* diamond (C), point defect Mn_i, charge +1: HSE06 (remark: from a small supercell, whose images affect the defect strongly) 8th to 10th shortest Mn–C interatomic distance 1.95 Å, Mn–C stretching force constant for the 8th to 10th nearest C atoms 15.9 eV/Å²